First-principles data

Formula	Case	Method	Remark	Result
amorphous HfO2 surface bearing 6.7 OH groups per nm²	reaction O-H* + Hf(NMe2)4 → O-Hf(NMe2)3* + HNMe2 (Hf(NMe2)4 = tetrakis(dimethylamido)hafnium) at a full inhibitor layer of imidazole (bound by imidazole + OH* → C3H3N2* + H2O; 3.3 per nm²), less one molecule per cell,, 1.19 nm² cell, gas at 10 Pa	transition-state theory on ωB97M-V//r2SCAN+rVV10	not checked against measurements; from a constrained structure, not a true saddle; one patch of a glass that a learned potential made; with estimated vibrations	log10 of the site-normalized net reaction rate in s⁻¹ at 150 °C, with competing channels neglected 4.1; log10 of the site-normalized net reaction rate in s⁻¹ at 250 °C, with competing channels neglected 4.1; log10 of the site-normalized net reaction rate in s⁻¹ at 350 °C, with competing channels neglected 4.0
bare TiN(100)	reaction Ru(EtCp)2 → C14H17Ru* + H* (by C-H scission, on the surface's metal atoms; Ru(EtCp)2 = bis(ethylcyclopentadienyl)ruthenium) at a full inhibitor layer of p-toluidine (bound by toluidine → C7H8N* + ½ H2; 5.6 per nm²), less one molecule per cell,, 1.78 nm² cell	optB88-vdW//r2SCAN+rVV10	not checked against measurements; from a constrained structure, not a true saddle	energy of the transition state with respect to the separated reactants 3.42 eV; activation energy from the adsorbed state 4.37 eV; inhibitor-induced shift in transition-state energy (inhibited minus uninhibited surface, each at its best site) 3.21 eV
α-cristobalite SiO2(101) with 4.9 Q³ silanols per nm²	reaction O-H* + MoCl5 → O-MoCl4* + HCl at a full inhibitor layer of (dimethylamino)trimethylsilane (bound by SiMe3(NMe2) + H* → SiC3H9* + C2H7N; 2.5 per nm²), less one molecule per cell,, 1.63 nm² cell, gas at 10 Pa	transition-state theory on optB88-vdW//r2SCAN+rVV10	not checked against measurements; an unconfirmed saddle; with estimated vibrations	log10 of the site-normalized net reaction rate in s⁻¹ at 250 °C, with competing channels neglected 1.8; log10 of the site-normalized net reaction rate in s⁻¹ at 400 °C, with competing channels neglected 0.9; log10 of the site-normalized net reaction rate in s⁻¹ at 550 °C, with competing channels neglected 0.4
bare W(110)	reaction HfI4 → HfI3* + I* at a full inhibitor layer of butanethiol (bound by BuSH → C4H9S* + ½ H2; 6.1 per nm²), 1.48 nm² cell, gas at 10 Pa	transition-state theory on rev-vdW-DF2//r2SCAN+rVV10	not checked against measurements; from a constrained structure, not a true saddle; the inhibitors move aside, over an unknown barrier; with estimated vibrations	lg(k/s⁻¹) for the reaction starting from the adsorbed state, 250 °C -30.7